When ScCuSeS (P3m1) is calculated with DFT (r2SCAN), the G-modulus is 33 GPa and the elastic modulus (E) is 88 GPa.

We ran DFT (r2SCAN) on Ti₂YN (Cmmm) and found that its G-modulus is 62 GPa and its elastic modulus (E) is 156 GPa.

When BiSb₃S₆ (P2₁/m) is calculated with r2SCAN+rVV10, the G-modulus is 17 GPa and the elastic modulus (E) is 44 GPa.

When Co₃FeGe (R3m) is calculated with DFT (r2SCAN), the G-modulus is 91 GPa and the elastic modulus (E) is 235 GPa.

We ran DFT (r2SCAN) on perovskite strontium ferrate(IV) and found that its G-modulus is 105.4 GPa and its elastic modulus (E) is 259 GPa.

We ran DFT (r2SCAN) on BaNiGe (Pnma) and found that its G-modulus is 22 GPa and its elastic modulus (E) is 57 GPa.

We ran DFT (r2SCAN) on Sr3SbBO3 (P63/mmc) and found that its G-modulus is 39 GPa and its elastic modulus (E) is 95 GPa.

When ordered GaSn₀.₅Ge₀.₅Se₃ (Fdd2) is calculated with r2SCAN+rVV10, the G-modulus is 12 GPa and the elastic modulus (E) is 30 GPa.

We ran DFT (r2SCAN) on antiperovskite PtMn₃N (Pm3̄m) and found that its G-modulus is 86 GPa and its elastic modulus (E) is 215 GPa.

We ran r2SCAN+U on CuGdO₃ (R3̄c) and found that its G-modulus is 75 GPa and its elastic modulus (E) is 198 GPa.

When Al₂Co₃B₂ (Cmmm) is calculated with DFT (r2SCAN), the G-modulus is 124 GPa and the elastic modulus (E) is 310 GPa.

We ran DFT (r2SCAN) on Pt₅VTi₂ (Ibam) and found that its G-modulus is 86 GPa and its elastic modulus (E) is 230 GPa.

When Ti₂NpO₆ (C2/m) is calculated with r2SCAN+U, the G-modulus is 71 GPa and the elastic modulus (E) is 186 GPa.

When Rh₄YCa (F4̄3m) is calculated with DFT (r2SCAN), the G-modulus is 62 GPa and the elastic modulus (E) is 163 GPa.

We ran DFT (r2SCAN) on Ni₃Ba₂N₂ (Aea2) and found that its G-modulus is 26 GPa and its elastic modulus (E) is 71 GPa.

We ran DFT (r2SCAN) on Ca₂Si₅N₈ (Cc) and found that its G-modulus is 97 GPa and its elastic modulus (E) is 246 GPa.

When ZnTi₃C₂ MAX phase is calculated with DFT-PBEsol, the G-modulus is 92 GPa and the elastic modulus (E) is 230 GPa.

When AgLi₂AsS₄ (I4̄2m) is calculated with DFT (r2SCAN), the G-modulus is 15 GPa and the elastic modulus (E) is 40 GPa.

We ran DFT-PBEsol on V₃CAs (Cmcm) and found that its G-modulus is 86 GPa and its elastic modulus (E) is 226 GPa.

When Pd2Sn3 (P63/mmc) is calculated with DFT (r2SCAN), the G-modulus is 32 GPa and the elastic modulus (E) is 87.5 GPa.

We ran DFT (r2SCAN) on Ni₂La₂Ge (Immm) and found that its G-modulus is 25 GPa and its elastic modulus (E) is 68 GPa.

We ran DFT (r2SCAN) on Hf4Ni3P8 (P-4m2) and found that its G-modulus is 81 GPa and its elastic modulus (E) is 209 GPa.

We ran DFT (r2SCAN) on RuNiLaSrO₆ (Pc) and found that its G-modulus is 71 GPa and its elastic modulus (E) is 186 GPa.

When GaCu₄La (Cmmm) is calculated with DFT (r2SCAN), the G-modulus is 42 GPa and the elastic modulus (E) is 112 GPa.